Q: What does harmonic transition-state theory on RPBE//rev-vdW-DF2 give for the reaction Mo(Cp)* → Mo(cyclo[CCHCHCHCH])* + H* on Si-terminated tetragonal MoSi2(112)?
A: The log10 of the forward rate constant in s⁻¹ (200 °C) is -9.4, the log10 of the forward rate constant in s⁻¹ (300 °C) is -5.5, the log10 of the forward rate constant in s⁻¹ (400 °C) is -2.8 and the log10 of the backward rate constant in s⁻¹ (300 °C, per site at unit coverages) is -4.1.

Task: estimate the harmonic transition-state theory on rev-vdW-DF2 result for the decomposition of surface-bound CH3C(O)2CHC(CH2)O to surface-bound CH3C(O)2CHC(CH)O and hydrogen adatom on Ru(10-15) (remark: this method missed its lab check on barriers).
Answer: log10 of the forward rate constant in s⁻¹ (200 °C) 3.3, log10 of the forward rate constant in s⁻¹ (300 °C) 5.1, log10 of the forward rate constant in s⁻¹ (400 °C) 6.4 and log10 of the backward rate constant in s⁻¹ (300 °C, per site at unit coverages) 7.1

Task: estimate the harmonic transition-state theory on rev-vdW-DF2 result for NiSi(111), Ni/Si-terminated: cyclo[C(CH2CH3)(SiH)CHCHCHCH]* → cyclo[C(CH2CH3)(Si)CHCHCHCH]* + H* (remark: this method missed its lab check on barriers; the surface itself rearranges).
Answer: log10 of the forward rate constant in s⁻¹ (200 °C) 7.3, log10 of the forward rate constant in s⁻¹ (300 °C) 8.4 and log10 of the forward rate constant in s⁻¹ (400 °C) 9.1

Q: What does harmonic transition-state theory on RPBE//rev-vdW-DF2 give for dissociation of adsorbed CHOH into COH* and H* on Si-terminated C54 TiSi2(111)?
A: The log10 of the forward rate constant in s⁻¹ (200 °C) is 7.4, the log10 of the forward rate constant in s⁻¹ (300 °C) is 8.4, the log10 of the forward rate constant in s⁻¹ (400 °C) is 9.2 and the log10 of the backward rate constant in s⁻¹ (300 °C, per site at unit coverages) is 9.0.

Task: estimate the harmonic transition-state theory on RPBE//rev-vdW-DF2 result for the reaction CH3NC(CH3)NC* → CH2NC(CH3)NC* + H* on Ni(111).
Answer: log10 of the forward rate constant in s⁻¹ (200 °C) 3.2, log10 of the forward rate constant in s⁻¹ (300 °C) 4.8, log10 of the forward rate constant in s⁻¹ (400 °C) 5.9 and log10 of the backward rate constant in s⁻¹ (300 °C, per site at unit coverages) 7.1

Task: estimate the harmonic transition-state theory on optB88-vdW//rev-vdW-DF2 result for the reaction SiClN(C(CH3)(NCH3))(CH3)* → SiN(C(CH3)(NCH3))(CH3)* + Cl* on Si-terminated NiSi2(111) (remark: the same calculation in rev-vdW-DF2 missed its lab check on barriers).
Answer: log10 of the forward rate constant in s⁻¹ (200 °C) 6.0, log10 of the forward rate constant in s⁻¹ (300 °C) 7.1, log10 of the forward rate constant in s⁻¹ (400 °C) 7.8 and log10 of the backward rate constant in s⁻¹ (300 °C, per site at unit coverages) 6.6

Task: estimate the harmonic transition-state theory on RPBE//rev-vdW-DF2 result for the dissociation step *Al(CH3)Cl → *AlCl + *CH3 on the (111) facet of Cu.
Answer: log10 of the forward rate constant in s⁻¹ (200 °C) 2.9, log10 of the forward rate constant in s⁻¹ (300 °C) 4.5, log10 of the forward rate constant in s⁻¹ (400 °C) 5.6 and log10 of the backward rate constant in s⁻¹ (300 °C, per site at unit coverages) 10.4

Q: What does harmonic transition-state theory on optB88-vdW//rev-vdW-DF2 give for the reaction Mo((CH3)3CN)2* → Mo(CH3C(CH2)(CH3)N)((CH3)3CN)* + H* on Mo(111) (remark: the same calculation in rev-vdW-DF2 missed its lab check on barriers)?
A: The log10 of the forward rate constant in s⁻¹ (200 °C) is 6.0, the log10 of the forward rate constant in s⁻¹ (300 °C) is 7.2, the log10 of the forward rate constant in s⁻¹ (400 °C) is 8.1 and the log10 of the backward rate constant in s⁻¹ (300 °C, per site at unit coverages) is 4.9.

Q: What does harmonic transition-state theory on RPBE//rev-vdW-DF2 give for the reaction Ta(NH3)Cl5* → TaCl5* + NH3* on N-terminated ε-TaN(10-11) (remark: the barrier may be far too high, as the path may not begin at the reactant's lowest pose; only an estimate, as no saddle converged)?
A: The log10 of the forward rate constant in s⁻¹ (200 °C) is 5.3, the log10 of the forward rate constant in s⁻¹ (300 °C) is 6.6, the log10 of the forward rate constant in s⁻¹ (400 °C) is 7.5 and the log10 of the backward rate constant in s⁻¹ (300 °C, per site at unit coverages) is -2.2.

Q: What does harmonic transition-state theory on r2SCAN+rVV10//rev-vdW-DF2 give for the reaction WO2I2* → WOI2* + O* on Si-terminated tetragonal WSi2(112) (remark: the same calculation in rev-vdW-DF2 missed its lab check on barriers; the surface itself rearranges; an earlier saddle may be higher; no saddle was found on the path)?
A: The log10 of the forward rate constant in s⁻¹ (200 °C) is 9.1, the log10 of the forward rate constant in s⁻¹ (300 °C) is 9.9, the log10 of the forward rate constant in s⁻¹ (400 °C) is 10.4, the log10 of the backward rate constant in s⁻¹ (300 °C, per site at unit coverages) is 6.1 and the log10 of the reaction probability per collision from the gas (300 °C) is 0.0.

Task: estimate the harmonic transition-state theory on r2SCAN+rVV10//rev-vdW-DF2 result for the reaction Al(acac)Cl* → Al(acac)* + Cl* on Al-terminated RuAl(100) (acac: acetylacetonate) (remark: the same calculation in rev-vdW-DF2 missed its lab check on barriers; the saddle has no imaginary mode on a rigid slab).
Answer: log10 of the forward rate constant in s⁻¹ (200 °C) 0.8, log10 of the forward rate constant in s⁻¹ (300 °C) 2.9, log10 of the forward rate constant in s⁻¹ (400 °C) 4.4 and log10 of the backward rate constant in s⁻¹ (300 °C, per site at unit coverages) 10.6

Q: What does harmonic transition-state theory on optB88-vdW//rev-vdW-DF2 give for the elementary step CoH* + H* → Co* + H2* on CoSi2(111) with Si termination (remark: the same calculation in rev-vdW-DF2 missed its lab check on barriers; probably too high; only an estimate, as no saddle converged)?
A: The log10 of the forward rate constant in s⁻¹ (200 °C, per site at unit coverages) is 11.0, the log10 of the forward rate constant in s⁻¹ (300 °C, per site at unit coverages) is 11.9, the log10 of the forward rate constant in s⁻¹ (400 °C, per site at unit coverages) is 12.6 and the log10 of the backward rate constant in s⁻¹ (300 °C, per site at unit coverages) is 12.2.

Q: What does harmonic transition-state theory on RPBE//rev-vdW-DF2 give for the dissociation of adsorbed Ti(NH2)Cl4 into adsorbed Ti(NH)Cl4 and H on the N/Ti-terminated TiN(100) surface?
A: The log10 of the forward rate constant in s⁻¹ (200 °C) is -0.5, the log10 of the forward rate constant in s⁻¹ (300 °C) is 1.8, the log10 of the forward rate constant in s⁻¹ (400 °C) is 3.5 and the log10 of the backward rate constant in s⁻¹ (300 °C, per site at unit coverages) is 7.1.

Task: estimate the harmonic transition-state theory on optB88-vdW//rev-vdW-DF2 result for the reaction Al(CH3)2F* → Al(CH3)2* + F* on Al/Ni-terminated NiAl(110) (remark: the same calculation in rev-vdW-DF2 missed its lab check on barriers).
Answer: log10 of the forward rate constant in s⁻¹ (200 °C) 7.6, log10 of the forward rate constant in s⁻¹ (300 °C) 8.6, log10 of the forward rate constant in s⁻¹ (400 °C) 9.4, log10 of the backward rate constant in s⁻¹ (300 °C, per site at unit coverages) 12.6 and log10 of the reaction probability per collision from the gas (300 °C) 0.0

Task: estimate the harmonic transition-state theory on rev-vdW-DF2 result for Al3Sc(111), Al/Sc-terminated: cyclo[C(CH)CCHCHCH]* → cyclo[C(C)CCHCHCH]* + H* (remark: this method missed its lab check on barriers).
Answer: log10 of the forward rate constant in s⁻¹ (200 °C) 0.7, log10 of the forward rate constant in s⁻¹ (300 °C) 3.0, log10 of the forward rate constant in s⁻¹ (400 °C) 4.5 and log10 of the backward rate constant in s⁻¹ (300 °C, per site at unit coverages) 6.9

Task: estimate the harmonic transition-state theory on RPBE//rev-vdW-DF2 result for the reaction CH2CHCCH* + O* → CHCHCCH* + OH* on Rh(211).
Answer: log10 of the forward rate constant in s⁻¹ (200 °C, per site at unit coverages) -2.0, log10 of the forward rate constant in s⁻¹ (300 °C, per site at unit coverages) 0.6, log10 of the forward rate constant in s⁻¹ (400 °C, per site at unit coverages) 2.4 and log10 of the backward rate constant in s⁻¹ (300 °C, per site at unit coverages) -0.6